Calculated properties

r2SCAN meta-GGA predicts that HgPb₃S₄ (P-43m, No. 215) (remark: doubtful: the cell and its end members may not have kept one structure) has an E_mix (ref. HgS and PbS, both F-43m) of 28.97 meV per atom.